First-principles data

Crystal & Space group & Functional & Result \\
\hline
Y$_5$Sn$_3$S & P6$_3$/mcm & r2SCAN & elastic constant (C11) 164 GPa; elastic constant (C12) 41.8 GPa; elastic constant (C13) 34.6 GPa; elastic constant (C33) 118 GPa; elastic constant (C44) 48.1 GPa \\
SrSn(AsO4)2 & C2/m & r2SCAN & elastic constant (C46) -14.2 GPa \\
Y$_2$FeNi$_2$ & Immm & r2SCAN & elastic constant (C11) 162 GPa; elastic constant (C12) 78.8 GPa; elastic constant (C13) 68.2 GPa; elastic constant (C22) 113 GPa; elastic constant (C23) 51.6 GPa; elastic constant (C33) 159 GPa \\
InTi$_4$Se$_8$ & R$\bar{3}$m & r²SCAN+rVV10 & elastic constant (C11) 114 GPa; elastic constant (C12) 23.8 GPa; elastic constant (C13) 11.3 GPa; elastic constant (C33) 31.9 GPa; elastic constant (C44) 19.5 GPa; elastic constant (C14) -6.3 GPa \\
Pd$_{17}$In$_4$Se$_4$ & I4/m & r2SCAN & elastic constant (C11) 124 GPa; elastic constant (C12) 92.1 GPa; elastic constant (C13) 93.1 GPa; elastic constant (C33) 155 GPa; elastic constant (C44) 56.7 GPa; elastic constant (C66) 43.1 GPa \\
In$_4$Te$_3$ & Pnnm & r²SCAN+rVV10 & elastic constant (C11) 61.7 GPa; elastic constant (C12) 14.8 GPa; elastic constant (C13) 17.2 GPa; elastic constant (C22) 37.1 GPa; elastic constant (C23) 31.3 GPa; elastic constant (C33) 62.2 GPa \\
La$_4$YN$_5$ & I4 & r2SCAN & elastic constant (C11) 228 GPa; elastic constant (C12) 78.5 GPa; elastic constant (C13) 104 GPa; elastic constant (C33) 126 GPa; elastic constant (C44) 67.9 GPa; elastic constant (C66) 67.2 GPa \\
CoIr$_2$Al$_3$ & P4/mmm & r2SCAN & elastic constant (C11) 399 GPa; elastic constant (C12) 143 GPa; elastic constant (C13) 147 GPa; elastic constant (C33) 386 GPa; elastic constant (C44) 147 GPa; elastic constant (C66) 147 GPa \\
hP12-WB2 & P63/mmc & r2SCAN & elastic constant (C11) 623 GPa; elastic constant (C12) 147 GPa; elastic constant (C13) 196 GPa; elastic constant (C33) 723 GPa; elastic constant (C44) 242 GPa \\
Fe5Si3O12 & Cc & r²SCAN+U & elastic constant (C11) 265 GPa; elastic constant (C12) 113 GPa; elastic constant (C13) 112 GPa; elastic constant (C22) 251 GPa; elastic constant (C23) 128 GPa; elastic constant (C33) 250 GPa \\
BaPdIn & C2/m & r2SCAN & elastic constant (C11) 46.2 GPa; elastic constant (C12) 33.0 GPa; elastic constant (C13) 13.7 GPa; elastic constant (C22) 69.9 GPa; elastic constant (C23) 21.5 GPa; elastic constant (C33) 51.7 GPa \\
LaBS$_3$ & P2$_1$/m & r2SCAN & elastic constant (C46) -2.6 GPa \\